First-principles data

With the study of a defect in DD-RSH-CAM (with r2SCAN+rVV10's lattice and size correction), we obtain for Na_Se in beta-InSe [P6_3/mmc] a donor level below the CBM (DD-RSH-CAM) of 0.40 eV, a DD-RSH-CAM acceptor ionisation energy of the defect, measured from the valence band edge of 1.50 eV and a deepest defect level from the nearest band edge (DD-RSH-CAM) of 0.40 eV.